Computed values

Quantum ESPRESSO (PBE) run on 10-µm-thick 3C-C drift layer doped to 2 × 10¹⁶ cm⁻³ finished: reverse breakdown voltage V_BR = 811 V, maximum electric field at breakdown = 3.18 MV/cm, electron drift velocity at the breakdown field = 1.66 10⁷ cm/s
PBE bands corrected to HSE06 with PBE electron-phonon scattering, in energy-diffusion and device equations run on layer of sphalerite-structure GaN 10 micrometres thick containing 7 × 10¹⁵ dopants per cubic centimetre finished: reverse breakdown voltage V_BR = 1030 V, maximum electric field at breakdown = 1.69 MV/cm
VASP (mBJ) run on 5 µm of 3C-AlGaN2, doped to 1e17 cm⁻³ finished: reverse breakdown voltage V_BR = 655 V, maximum electric field at breakdown = 5.19 MV/cm, log10 tunnel current at BV = -5.85 A/cm², hole impact ionization threshold energy = 5.30 eV
Quantum ESPRESSO (PBE) run on 6 µm thick, 1×10¹⁶ cm⁻³ doped wurtzite SiC drift region finished: reverse breakdown voltage V_BR = 679 V, maximum electric field at breakdown = 1.66 MV/cm, electric field for an electron ionisation coefficient of 10⁴ cm⁻¹ = 1.75 MV/cm, electron drift velocity at the breakdown field = 1.17 10⁷ cm/s
diode avalanche simulation with ionisation coefficients from HSE06-matched PBE bands and PBE phonons run on 0.92 µm of GaAs, doped to 1e15 cm⁻³ finished: reverse breakdown voltage V_BR = 28.6 V
VASP (mBJ) run on 1.5-µm-thick AlGa3As3P layer doped at 1 × 10¹⁵ cm⁻³ finished: reverse breakdown voltage V_BR = 63.7 V, electron-initiated impact ionisation threshold = 3.02 eV
VASP (mBJ) run on 1 µm of Al2AsP, doped to 1e15 cm⁻³ finished: reverse breakdown voltage V_BR = 63.7 V, electron-initiated impact ionisation threshold = 3.76 eV
VASP (mBJ) run on 1-µm-thick AlAs layer doped at 1 × 10¹⁵ cm⁻³ finished: reverse breakdown voltage V_BR = 50.6 V, electron-initiated impact ionisation threshold = 3.51 eV
VASP (PBE) run on 1 µm thick GaP layer with a doping concentration of 3 × 10¹⁶ cm⁻³ finished: reverse breakdown voltage V_BR = 36.0 V, electron-initiated impact ionisation threshold = 2.74 eV, electron drift velocity at the breakdown field = 0.698 10⁷ cm/s
diode avalanche simulation with ionisation coefficients from HSE06-matched PBE bands and PBE phonons run on 1.3 µm of InP, doped to 1.5e16 cm⁻³ finished: reverse breakdown voltage V_BR = 56.5 V
Quantum ESPRESSO (PBE) run on 10 um, 1E16/cm3 doped 3C-Al3GaN4 drift region finished: reverse breakdown voltage V_BR = 1800 V, log10 tunnel current at BV = -8.98 A/cm², electric field for an electron ionisation coefficient of 10⁴ cm⁻¹ = 3.49 MV/cm, electron drift velocity at the breakdown field = 1.01 10⁷ cm/s, hole impact ionization threshold energy = 3.97 eV
VASP (PBE) run on layer of sphalerite-structure BP 20 micrometres thick containing 4 × 10¹⁵ dopants per cubic centimetre finished: reverse breakdown voltage V_BR = 288 V, maximum electric field at breakdown = 0.666 MV/cm, electric field for an electron ionisation coefficient of 10⁴ cm⁻¹ = 0.759 MV/cm
diode avalanche simulation with ionisation coefficients from HSE06-matched PBE bands and PBE phonons run on 1-µm-thick Al4As3Sb layer doped at 1 × 10¹⁵ cm⁻³ finished: reverse breakdown voltage V_BR = 45.3 V
VASP (mBJ) run on 1 µm thick GaIn3P4 layer with a doping concentration of 3 × 10¹⁶ cm⁻³ finished: reverse breakdown voltage V_BR = 53.0 V, log10 tunnel current at BV = -16.2 A/cm², field for a hole ionization rate of 10⁴ cm⁻¹ = 0.541 MV/cm
VASP (mBJ) run on 1-µm-thick AlGaAs2 layer doped at 1 × 10¹⁵ cm⁻³ finished: reverse breakdown voltage V_BR = 41.8 V, electron-initiated impact ionisation threshold = 3.13 eV, electron drift velocity at the breakdown field = 0.521 10⁷ cm/s, field for a hole ionization rate of 10⁴ cm⁻¹ = 0.456 MV/cm
diode avalanche simulation with ionisation coefficients from HSE06-matched PBE bands and PBE phonons run on 0.66-µm-thick Al3InP4 layer doped at 1 × 10¹⁵ cm⁻³ finished: reverse breakdown voltage V_BR = 46.9 V
VASP (PBE) run on 1.4 µm of Al3GaAs4, doped to 2e16 cm⁻³ finished: reverse breakdown voltage V_BR = 39.6 V, log10 tunnel current at BV = -14.2 A/cm², field for a hole ionization rate of 10⁴ cm⁻¹ = 0.408 MV/cm
PBE bands corrected to HSE06 with PBE electron-phonon scattering, in energy-diffusion and device equations run on layer of sphalerite-structure AlGaN2 40 micrometres thick containing 2 × 10¹⁵ dopants per cubic centimetre finished: reverse breakdown voltage V_BR = 7030 V, maximum electric field at breakdown = 2.58 MV/cm
Quantum ESPRESSO (PBE) run on 10 um, 4E16/cm3 doped 3C-AlN drift region finished: reverse breakdown voltage V_BR = 789 V, log10 tunnel current at BV = -9.45 A/cm², electron drift velocity at the breakdown field = 0.924 10⁷ cm/s, hole impact ionization threshold energy = 3.92 eV
PBE bands corrected to HSE06 with PBE electron-phonon scattering, in energy-diffusion and device equations run on 20 µm of 3C-AlGa3N4, doped to 9e15 cm⁻³ finished: reverse breakdown voltage V_BR = 1590 V, maximum electric field at breakdown = 2.38 MV/cm